Calculated properties

Formula & Symmetry & System & Functional & Substitutional energy [eV] \\
\hline
BeAg₂GeSe₄ & I4̄, No. 82 & S_Se, site fraction 1/16 & PET-OMat-S (machine-learned potential) & -0.15 \\
γ-Ti₃O₅ & C2/c, No. 15 & P_O (site 1 of 3), site fraction 1/20 & r2SCAN & 6.05 \\